Within PBEsol, Zr2Pt2GeSn (R3m) is found to have a θD^el of 307.3 K.
CoNiZnSn (F-43m) was studied in PBEsol, where its Poisson's ratio νH in the Hill approximation equals 0.416.
Be₄Se₃O (#215) (-1% strain applied along the [110] axis) was studied in r²SCAN, where its elastic strain energy equals 0.799 meV/atom and its longitudinal stress in uniaxial tension (+) or compression (−) equals -1.831 GPa.
Within r²SCAN, kesterite MgCu₂SnSe₄ (+1.5% shear, axes [110] and [001]) is found to have an elastic strain energy of 0.542 meV/atom and a shear component of the stress tensor of 0.481 GPa.